Calculated properties

## a-InGaZnO4 (low density, 5.53 g/cc), O atom (bonded to 2 In and 1 Zn at 1.96 to 2.07 Å), defect-free, quenched sample 7
LAK on r2SCAN geometries results
remark: such values missed their lab check; a learned potential made the glass
nuclear quadrupole coupling constant C_Q of ¹⁷O: -3.09 MHz